With HSE06, we obtain for a Cd substitutional on Au in AuCu2SbS4 [#121] (1/4 substitution) (remark: doubtful: it includes the strain energy of another functional's geometry) a ΔE_sub of -0.86 eV.
Calculations on Hf3Zr3GaSb2 [#189] with HISS yield a density of states within about 0.4 eV of the Fermi energy of 0.285 states/eV per atom.
Calculations on the (100) surface plane of CoVS3 [#11] (5.8-Å-thick slab) with HSE06 (remark: doubtful: it includes the strain energy of another functional's geometry) yield an E_surf of 1.08 J/m².
Calculations on a Ga substitutional on Cr (4-fold site) in Cr23C6 [#225] (1/23 substitution) with HSE06 yield a density of states within about 0.4 eV of the Fermi energy of 0.566 states/eV per atom.
Calculations on a neutral vacancy on the S sublattice in a sheet of RuS (ruthenium monosulfide) (cell size N_atoms = 36) with r2SCAN yield a density of states within about 0.4 eV of the Fermi energy of 0.496 states/eV per atom.
Calculations on InGa4BP6 [#156] with HSE06 yield a calculated max. energy gap near E_F of 0.958 eV and a calculated HOMO-LUMO energy gap ΔE_HL of 0.958 eV.
Calculations on SrOs2O6 [P-31m] with MACE-MPA-0+D3(BJ) (machine-learned potential) yield an E_f of -1.67 eV/atom.
Calculations on a Sn substitutional on In in TiVInC [#164] (1/8 substitution) with LDA yield a density of states within about 0.4 eV of the Fermi energy of 0.559 states/eV per atom.
With PBEsol, we obtain for CuTiGe [Pnma] a density of states within about 0.4 eV of the Fermi energy of 0.625 states/eV per atom.
With vdW-DF3-opt1, we obtain for the (010) surface plane of TaW2Mo [#44] (9.0-Å-thick slab) (remark: doubtful: it includes the strain energy of another functional's geometry) an E_surf of 3.28 J/m².
With HSE06, we obtain for a (001)-cut slab of Ti5Ru6As (approximately 13 Å thick, indexed in the unit cell of the ordered structure) a density of states within about 0.2 eV of the Fermi energy of 0.422 states/eV per atom.
With HSE06, we obtain for a neutral vacancy on the Ag sublattice in Pd3AgZn [#12] (cell size N_atoms = 30) a density of states within about 0.4 eV of the Fermi energy of 0.250 states/eV per atom.